First-principles data

Mg3Ir2PdIn3 (10-10) surface [P-62m, No. 189], t_film = 19.9 Å by HSE06 hybrid DFT -> N(E) within ~0.2 eV of E_F 0.333 states/eV per atom
PtNb2S4Se2 [C2/m, No. 12], 2D sheet, 2-layer slab by HSE06+D3(BJ) -> N(E) within ~0.2 eV of E_F 0.130 states/eV per atom
HfAs [Cmcm], (001) surface, 17.5 Å film by BEEF-vdW -> N(E) within ~0.2 eV of E_F 0.427 states/eV per atom
Pd4Ag5 (001) surface [I4/mmm, No. 139], t_film = 4.0 Å by HSE06 hybrid DFT (remark: doubtful) -> N(E) within ~0.2 eV of E_F 0.287 states/eV per atom
Ta4Rh, (110) surface slab, thickness ≈ 10 Å, indexed as {310} in the underlying cubic cell, V substituted for the outermost Ta by DFT (PBEsol) -> N(E) within ~0.2 eV of E_F 1.312 states/eV per atom, spin polarisation near the Fermi level 19.57 %, highest spin magnetic moment among all atomic sites 1.643 μB
Au5Sn4 [I4/m], (101) surface, 11.3 Å film by HSE12 (remark: doubtful) -> N(E) within ~0.2 eV of E_F 0.242 states/eV per atom
Nb5Ga3 [I4/mcm], (101) surface, 6.8 Å film by DFT (PBEsol) -> N(E) within ~0.2 eV of E_F 0.909 states/eV per atom
CrMoCN (11-20) surface [P-3m1, No. 164], t_film = 4.1 Å by SG4 -> N(E) within ~0.2 eV of E_F 0.781 states/eV per atom